Computed values

According to r²SCAN+rVV10, the etch step Br2(g) → Br (on 1 O) + Br (on 2 Zr), with the surface's O-Zr and Zr-O formed, and O-Zr and Zr-O parted (Br2 breaking its Br-Br bond) on clean m-ZrO2(001) (lateral cell area of 1.07 nm²) (remark: the saddle covers only a later part of the step; the saddle may be that of another motion; the surface is metastable, as it has a lower form) has a Bader charge of the reacting Zr atom in the activated complex of 2.59 e and a Bader charge of the reacting O atom in the activated complex of -1.03 e.